Calculated properties

LDA gives the (010) surface of TaWMo2 [Immm] (9.0 Å film) (remark: doubtful: it includes the strain energy of another functional's geometry) a γ_surf of 3.2 J/m^2.

LDA predicts that the (001) surface of PbCdOCl2 [P21/c] (8.9 Å film) (remark: doubtful: it includes the strain energy of another functional's geometry) has a γ_surf of 0.6 J/m^2.

PET-OMat-S (machine-learned potential) predicts that ZrTiN(010) surface [C2/m, monoclinic] (6.3 Å thick film) has a γ_surf of 2.0 J/m^2.

PBEsol gives layered perovskite Sr2RuO4(100) surface [I4/mmm, tetragonal] (5.7 Å thick film) a γ_surf of 1.2 J/m^2.

PBEsol gives the (010) surface of TlCNS [Pbcm] (10.0 Å film) a γ_surf of 0.2 J/m^2.

HSE12s predicts that W5Mo3(110) surface [P4/mmm, tetragonal] (8.9 Å thick film) (remark: doubtful: it includes the strain energy of another functional's geometry) has a γ_surf of 3.7 J/m^2.

r2SCAN+SOC gives Hf2ZrNbN4(11-20) surface [P-6m2, hexagonal] (4.6 Å thick film) (remark: doubtful: it includes the strain energy of another functional's geometry) a γ_surf of 2.5 J/m^2.

LDA gives MgPtCuIn(110) surface [F-43m, cubic] (4.5 Å thick film) (remark: doubtful: it includes the strain energy of another functional's geometry) a γ_surf of 1.3 J/m^2.

MACE-MPA-0 (machine-learned potential) gives YNi2In(11-20) surface [R-3m, rhombohedral] (8.8 Å thick film) a γ_surf of 1.2 J/m^2.

LDA gives Po(311) surface [Pm-3m, cubic] (5.0 Å thick film) (remark: doubtful: it includes the strain energy of another functional's geometry) a γ_surf of 0.5 J/m^2.

N12 gives the (100) surface of SrMgZn [P4/nmm] (9.0 Å film) (remark: doubtful: it includes the strain energy of another functional's geometry) a γ_surf of 0.7 J/m^2.

PBEsol predicts that CrMn2Al(110) surface [P4/mmm, tetragonal] (8.0 Å thick film) (remark: doubtful) has a γ_surf of 2.7 J/m^2.

PET-MAD-S 1.6+D3(BJ) (machine-learned potential) predicts that the (010) surface of Cd4HgS4Se [Cm] (8.3 Å film) has a γ_surf of 0.5 J/m^2.

HSE06 gives Al5P2Sb3(100) surface [Imm2, orthorhombic] (4.2 Å thick film) a γ_surf of 0.6 J/m^2.

r2SCAN+SOC predicts that Ba3In2Ge2(100) surface [Immm, orthorhombic] (11.2 Å thick film) (remark: doubtful: it includes the strain energy of another functional's geometry) has a γ_surf of 0.7 J/m^2.

r2SCAN+SOC gives AgCu6(11-20) surface [R-3, rhombohedral] (6.8 Å thick film) (remark: doubtful: it includes the strain energy of another functional's geometry) a γ_surf of 1.6 J/m^2.

SevenNet-0 (machine-learned potential) predicts that LaYO3(10-11) surface [P6/mmm, hexagonal] (16.2 Å thick film) has a γ_surf of 0.6 J/m^2.

r2SCAN gives Sr2Au2Sb(010) surface [Immm, orthorhombic] (9.9 Å thick film) a γ_surf of 0.5 J/m^2.

r2SCAN+D3(BJ)-ATM predicts that Ga2Ti2O7(010) surface [P21/c, monoclinic] (4.9 Å thick film) has a γ_surf of 0.9 J/m^2.

r2SCAN+rVV10+SOC predicts that FrSnAs(10-10) surface [P63mc, hexagonal] (7.3 Å thick film) (remark: doubtful: it includes the strain energy of another functional's geometry) has a γ_surf of 0.5 J/m^2.

r2SCAN+rVV10 predicts that CrB-type MnB(001) surface (17.6 Å thick film) has a γ_surf of 3.2 J/m^2.

rev-vdW-DF2 gives WMoGe2Si2(110) surface [P4/mmm, tetragonal] (9.2 Å thick film) (remark: doubtful: it includes the strain energy of another functional's geometry) a γ_surf of 2.2 J/m^2.

MEAM (force field) predicts that VPd(100) surface [Pnma, orthorhombic] (13.8 Å thick film) has a γ_surf of 2.2 J/m^2.

optPBE-vdW predicts that Zr3Ru2NiGa3(10-10) surface [P-62m, hexagonal] (6.1 Å thick film) (remark: doubtful: it includes the strain energy of another functional's geometry) has a γ_surf of 2.0 J/m^2.

optB88-vdW gives the (100) surface of YZnSn2 [P4/nmm] (8.6 Å film) (remark: doubtful: it includes the strain energy of another functional's geometry) a γ_surf of 1.0 J/m^2.

EAM (force field) predicts that MoPt3Ni3(0001) surface [P63/m, hexagonal] (8.6 Å thick film) has a γ_surf of 2.2 J/m^2.

HSE06 gives the (010) surface of VRh5 [Cmmm] (11.2 Å film) (remark: doubtful: it includes the strain energy of another functional's geometry) a γ_surf of 2.3 J/m^2.

HSE06 gives Sc2CoGa(110) surface [Fm-3m, cubic] (6.8 Å thick film) (remark: not the ground state; doubtful: it includes the strain energy of another functional's geometry) a γ_surf of 1.6 J/m^2.

HSE06 predicts that Y2InN(001) surface [Cmcm, orthorhombic] (7.2 Å thick film) (remark: doubtful: it includes the strain energy of another functional's geometry) has a γ_surf of 1.0 J/m^2.

HSE03 gives ZrNb2Mo(110) surface [P4/mmm, tetragonal] (9.1 Å thick film) (remark: doubtful: it includes the strain energy of another functional's geometry) a γ_surf of 2.0 J/m^2.

r2SCAN gives the (10-10) surface of ZrTaCSn [P-3m1] (11.4 Å film) a γ_surf of 2.4 J/m^2.

EAM (force field) gives PtAg(10-11) surface [R-3m, rhombohedral] (9.6 Å thick film) a γ_surf of 1.6 J/m^2.